First-principles data

| compound | space group | functional | remark | result | measured |
|---|---|---|---|---|---|
| CuFeS2 | I-42d | PBE+D3 | D3 may have made this false; the same as without the splitting, since it is a metal in PBE+D3 | highest phonon at Γ with LO-TO splitting 385 cm⁻¹ | - |
| rock-salt sodium fluoride | No. 225 | BLYP | - | highest phonon at Γ with LO-TO splitting 388 cm⁻¹; LO phonon at Γ 388 cm⁻¹ | zone-centre LO phonon 418 cm⁻¹ (cubic) |